First-principles data

HSE06 ΔSCF on r²SCAN geometries gives substitutional Be on the Hf site in monoclinic HfO2 (charge 0, atom: Hf with 7 O at 2.03 to 2.27 Å and 1 Be at 2.78 Å, 2.8 Å from the defect) (remark: such values missed their lab check, which had only other elements; metastable, as the same atoms form a lower defect; the frozen core may make Hf's shifts 10 to 20% too large) a Hf 4f core-level shift (CLS) referenced to the ideal bulk crystal of -0.04 eV.